r2SCAN+rVV10 predicts that the reaction La-O + HCl → La-Cl + H-O of one molecule with one La-O bond in a-La2Si2O7 (at a 2.51 Å La–O bond taken as representative, attacked La coordinated to 7 O, leaving O to 1 Si and 2 La at angles of 97° and 136° to the bond, FS) (remark: a learned potential made the glass; other bonds change too; the molecule falls apart with no barrier; the attacked bond doesn't fully break) has a Bader charge of the attacked La of 2.20 e, a Bader charge of the leaving O of -1.48 e, a Bader charge of the molecule's Cl of -0.72 e and a Bader charge of the transferred H of 0.62 e.